Simulation summary

HSE06-D3(BJ)//r2SCAN+rVV10 gives the reaction Sc* + THF(g) → Sc(THF)* at a top Sc atom (originally bonded to 5 F) on five-coordinate site of ScF3(100) (surface area of 1.62 nm² per cell) (remark: not checked against measurements; includes a rearrangement of the surface) a reaction energy of the ligand's uptake of -1.78 eV.
rev-vdW-DF2//r2SCAN+rVV10 gives the reaction ZrI* + F* + SiI4(g) → ZrI2* + SiFI3(g) at the added Zr atom (originally bonded to 6 F) on β-ZrF4(100) with one added ZrF4 unit (1.54 nm² cell) (remark: not checked against measurements) a reaction energy of the ligand's uptake of -0.10 eV.
HSE06-D3(BJ)//r2SCAN+rVV10 predicts that the reaction Al(py)* + pyridine(g) → Al(py)2* (py = pyridine) at a top Al atom (originally bonded to 6 F) on α-AlF3(01-12) at its sixfold site (1.92 nm² cell) (remark: not checked against measurements; a state may be metastable) has a reaction energy of the ligand's uptake of -0.45 eV.
r2SCAN+rVV10 predicts that the reaction Zr* + F* + Hacnac(g) → Zr(acnac)* + HF(g) (acnac = 4-iminopent-2-en-2-olate) at a top Zr atom (originally bonded to 6 F; already out on the surface, 6.4 Å from its lattice site) on fluorinated monoclinic ZrO2(-111), with 18.0 F per nm² (in a rebuilt form of the surface, 1.33 nm² cell) (remark: not checked against measurements; includes a rearrangement of the surface; the surface has many rebuilt forms, and lower ones may exist; the surface is metastable, as it has a lower form) has a reaction energy of the ligand's uptake of -0.97 eV.
HSE06-D3(BJ)//r2SCAN+rVV10 predicts that the reaction Pb(NMe2)* + F* + Ga(NMe2)3(g) → Pb(NMe2)2* + GaF(NMe2)2(g) at a top Pb atom (originally bonded to 7 F) on β-PbF2(111) surface (surface area of 1.35 nm² per cell) (remark: not checked against measurements; may include a rearrangement of the surface) has a reaction energy of the ligand's uptake of 0.53 eV.
rev-vdW-DF2//r2SCAN+rVV10 gives the reaction Hf* + F* + SiH4(g) → HfH* + SiH3F(g) at a top Hf atom (originally bonded to 6 F) on HfF4(-111) (1.78 nm² cell) (remark: not checked against measurements) a reaction energy of the ligand's uptake of 0.84 eV.
RPBE//r2SCAN+rVV10 gives the reaction AlCl3* + PMe3(g) → AlCl3(PMe3)* at a top Al atom (originally bonded to 3 O) on uncovered amorphous Al2O3 surface (surface area of 1.11 nm² per cell) (remark: not checked against measurements; a state may be metastable; one patch of a glass that a learned potential made) a reaction energy of the ligand's uptake of -0.21 eV.
rev-vdW-DF2//r2SCAN+rVV10 predicts that the reaction Si(SCH3)3* + CH3SH(g) → Si(SCH3)4* + H* (on O) at a top Si atom (originally bonded to 4 O) on amorphous SiO2 with 1.4 free OH per nm² (surface area of 1.45 nm² per cell) (remark: not checked against measurements; a state is an ion pair, not a neutral adsorbed molecule; a state may be metastable; one patch of a glass that a learned potential made; the site is in a strained three-membered ring; the surface is metastable, as it has a lower form) has a reaction energy of the ligand's uptake of 0.00 eV.
rev-vdW-DF2//r2SCAN+rVV10 predicts that the reaction Zr(acac)3* + F* + Hacac(g) → Zr(acac)4* + HF(g) at a top Zr atom (originally bonded to 6 F) on amorphous ZrF4 (surface area of 1.39 nm² per cell) (remark: not checked against measurements; a state may be metastable; crowded by its periodic images; one site of one small amorphous model) has a reaction energy of the ligand's uptake of 0.86 eV.
rev-vdW-DF2//r2SCAN+rVV10 gives the reaction Ga(Me2amd)* + F* + H(Me2amd)(g) → Ga(Me2amd)2* + HF(g) (Me2amd = N,N'-dimethylacetamidinate) at a top Ga atom (originally bonded to 5 F) on amorphous GaF3 (surface area of 1.39 nm² per cell) (remark: not checked against measurements; one site of one small amorphous model) a reaction energy of the ligand's uptake of -0.29 eV.
rev-vdW-DF2//r2SCAN+rVV10 gives the reaction Mg* + F* + H2O(g) → Mg(OH)* + HF(g) at a top Mg atom (originally bonded to 5 F) on MgF2 (110) (surface area of 1.58 nm² per cell) (remark: not checked against measurements) a reaction energy of the ligand's uptake of 0.55 eV.
r2SCAN+rVV10 predicts that the reaction Ga(THF)* + THF(g) → Ga(THF)2* at a top Ga atom (originally bonded to 3 F and 2 O) on fluorinated (010)-oriented beta-phase Ga2O3, fluorine areal density 11.6×10¹⁴ cm⁻² (surface area of 1.37 nm² per cell) (remark: not checked against measurements; a state may be metastable; the surface is metastable, as it has a lower form) has a reaction energy of the ligand's uptake of -0.17 eV.
RPBE//r2SCAN+rVV10 gives the reaction Sn(OiPr)2* + iPrOH(g) → Sn(OiPr)3* + H* (on O) at a top Sn atom (originally bonded to 5 O) on bare rutile-phase SnO2(110) slab (surface area of 1.29 nm² per cell) (remark: not checked against measurements; a state may be metastable; sensitive to the slab's thickness) a reaction energy of the ligand's uptake of -0.18 eV.
r2SCAN+rVV10 predicts that the reaction Sc(CH3COO)2* + CH3COOH(g) → Sc(CH3COO)3* + H* (on O) at a top Sc atom (originally bonded to 5 O) on clean Sc2O3(111) surface of the bixbyite phase (surface area of 1.67 nm² per cell) (remark: not checked against measurements; a state may be metastable) has a reaction energy of the ligand's uptake of -1.97 eV.